First-principles data

## cubic Sr<sub>3</sub>CaPd [Pm-3m]
r²SCAN results
energy relative to competing phases: 53 meV atom⁻¹
density of states at the Fermi energy: 0.65 per eV per atom

## tetragonal LaRuN<sub>2</sub> [P4/mmm]
r²SCAN results
energy relative to competing phases: -18 meV atom⁻¹

## tetragonal Li<sub>2</sub>CaBeN<sub>2</sub> [P-42<sub>1</sub>m]
r²SCAN results
energy relative to competing phases: 41 meV atom⁻¹

## rhombohedral Hg<sub>3</sub>(SO<sub>4</sub>)S<sub>2</sub> [R3m]
rev-vdW-DF2 results
energy relative to competing phases: 28 meV atom⁻¹

## tetragonal BaAg<sub>2</sub>SnAs [I4mm]
r2SCAN+rVV10 results
energy relative to competing phases: 43 meV atom⁻¹
density of states at the Fermi energy: 0.25 per eV per atom

## orthorhombic LaB<sub>2</sub>N<sub>3</sub> [Cmc2<sub>1</sub>]
r²SCAN results
energy relative to competing phases: 29 meV atom⁻¹

## tetragonal Na<sub>2</sub>Li<sub>3</sub>Hg<sub>2</sub>Bi<sub>5</sub> [I4mm]
r2SCAN+rVV10 results
energy relative to competing phases: 25 meV atom⁻¹
energy of cohesion: 2.10 eV per atom
density of states at the Fermi energy: 0.31 per eV per atom

## RhTe2 [Pnnm]
r2SCAN+rVV10 results
energy relative to competing phases: 50 meV atom⁻¹
density of states at the Fermi energy: 0.75 per eV per atom

## CaHSeI [Ima2]
r2SCAN+rVV10 results
energy relative to competing phases: 36 meV atom⁻¹

## orthorhombic Rb<sub>2</sub>TiNF<sub>3</sub> [Imm2]
r²SCAN results
energy relative to competing phases: 179 meV atom⁻¹

## triclinic NaLiSO<sub>4</sub> [P1]
r²SCAN results
energy relative to competing phases: 61 meV atom⁻¹

## tetragonal Pd<sub>3</sub>AuTl<sub>2</sub>Se [I4/mmm]
r2SCAN+rVV10 results
energy relative to competing phases: 30 meV atom⁻¹
density of states at the Fermi energy: 0.24 per eV per atom

## trigonal NH<sub>4</sub>In<sub>2</sub>I<sub>3</sub> [P3m1]
rev-vdW-DF2 results
energy relative to competing phases: 20 meV atom⁻¹

## InPaO4 [R-3m]
r²SCAN results
energy relative to competing phases: 67 meV atom⁻¹

## Cs2BiSe6 [R-3]
r2SCAN+rVV10 results
energy relative to competing phases: 60 meV atom⁻¹
density of states at the Fermi energy: 0.29 per eV per atom

## rhombohedral KZnH<sub>3</sub> [R3m]
r²SCAN results
energy relative to competing phases: 98 meV atom⁻¹

## tetragonal SrCaZr<sub>2</sub>O<sub>6</sub> [P4<sub>2</sub>mc]
r²SCAN results
energy relative to competing phases: 5 meV atom⁻¹

## monoclinic Ba<sub>5</sub>Hf<sub>5</sub>Ge<sub>2</sub>S<sub>19</sub> [P2<sub>1</sub>]
r2SCAN+rVV10 results
energy relative to competing phases: 28 meV atom⁻¹

## orthorhombic TeO<sub>2</sub> [P2<sub>1</sub>2<sub>1</sub>2<sub>1</sub>]
r2SCAN+rVV10 results
energy relative to competing phases: -65 meV atom⁻¹

## monoclinic Be<sub>7</sub>NbO<sub>9</sub>F [P2]
r²SCAN results
energy relative to competing phases: 23 meV atom⁻¹

## orthorhombic BaCrSe<sub>2</sub> [Cmcm]
r²SCAN results
energy relative to competing phases: 29 meV atom⁻¹

## HP-LaPdSn
r²SCAN results
energy relative to competing phases: -46 meV atom⁻¹
density of states at the Fermi energy: 0.24 per eV per atom

## Sr8Al12O21Te2 [Pm]
r²SCAN results
energy relative to competing phases: 50 meV atom⁻¹

## SrNiSi [P4/nmm]
r2SCAN+rVV10 results
energy relative to competing phases: 40 meV atom⁻¹
density of states at the Fermi energy: 0.54 per eV per atom